First-principles data

With r²SCAN+rVV10, we obtain for KBiIn2Cl6 (potassium bismuth indium chloride) [R3, rhombohedral] an ab-plane effective electron mass of 1.6 mₑ and an effective electron mass in the c direction of 0.77 mₑ. Calculations on the Co-Ni compound Co2Ni [P-3m1, trigonal] with DFT-r2SCAN yield an E_f of 0.02 eV per atom. Calculations on the Pd-Cu-In compound Pd4Cu3In [P4/mmm, tetragonal] with DFT-r2SCAN yield a product of resistivity and electron mean free path along the least favourable axis of 14.2 ×10⁻¹⁶ Ω m². With r²SCAN+U, we obtain for NiFeIrO6 (nickel iron iridium oxide) [P-31c, trigonal] a μ0M of 0.62 T and a spin polarization ratio at the Fermi level of 67 %. Calculations on USnN (uranium tin nitride) [P4/nmm, tetragonal] with DFT-r2SCAN yield a 6d-projected local density of states at the Fermi level per eV per uranium atom of 0.18, a 5f-projected local density of states at the Fermi level per eV per uranium atom of 1.08, a 5s-projected local density of states at the Fermi level per eV per tin atom of 0.038, a 5p-projected local density of states at the Fermi level per eV per tin atom of 0.28 and a 2p-projected local density of states at the Fermi level per eV per nitrogen atom of 0.019. Calculations on the Ba-Pb compound Ba5Pb3 [I4/mcm, tetragonal] with DFT-r2SCAN yield a product of resistivity and electron mean free path along the least favourable axis of 302 ×10⁻¹⁶ Ω m². Calculations on Tl4Ce3InSe8 (thallium cerium indium selenide) [R-3m, rhombohedral] with r²SCAN+rVV10 yield a density of states at the Fermi level with spin-orbit coupling of 0.33 per eV per atom. With DFT-HSE06, we obtain for ZnSnF4 (zinc tin fluoride) [C2/c, monoclinic] a calculated band gap Eg of 4.19 eV.